DFT results

We ran PET-OMat-S (machine-learned potential) on AsGa2InP2(1 0 0) surface (space group Imm2) (t_film = 6.1 Å) and found that its surface energy is 0.62 J/m2. We ran r2SCAN+rVV10 on t-zirconium dioxide(1 0 0) surface (t_film = 7.2 Å) (remark: doubtful: it includes the strain energy of another functional's geometry) and found that its surface energy is 1.44 J/m2. Experimentally, ZrO2 (tetragonal, P42/nmc) has a mean surface energy of 0.9 J/m² (powder, nanostructure, surface enthalpy, nanocrystalline, area from XRD crystallite size, oxide melt solution calorimetry). We ran SevenNet-0+D3(BJ) (machine-learned potential) on the (110) surface of rock-salt LiCl (space group Fm-3m) (20.0 Å film) and found that its surface energy is 0.55 J/m2. We ran SevenNet-l3i5 (machine-learned potential) on the (001) surface of beta-SbO2 (space group C2/c) (3.9 Å film) and found that its surface energy is 0.67 J/m2.